| compound | space group | system | theory | calculated VBM–CBM gap [eV] |
|---|---|---|---|---|
| Sc2ZrCoCu2Al3 | No. 38 | (010) slab, slab thickness = 11.3 Å | r2SCAN meta-GGA | 0.00 |
| FeCoNi2 | No. 164 | (11-20) slab, slab thickness = 6.2 Å | HSE06 hybrid DFT | 0.00 |